Calculated properties

Cu + Ga system (two neutral atoms in free space), lowest state identified, spin-unrestricted SCF by scalar-relativistic ωB97M-V (remark: unlike r2SCAN's) => net number of unpaired electrons at 0.45 Å 0.00, net number of unpaired electrons at 0.5 Å 0.00
Al₂SiO₅ in the amorphous state, reaction Si-O + H2O → Si-OH + H-O of one molecule with one Si-O bond, representative scissile bond of 1.61 Å, attacked Si center 4-fold coordinated by O, departing O 2-fold by Si with a bond angle of 144° by PBE0-D3(BJ) on r²SCAN+rVV10 geometries (remark: a learned potential made the glass; the highest of 2 saddles; a higher saddle may lie on the way) => calculated electronic gap of the cell at k = 0 in the transition state (TS) 6.55 eV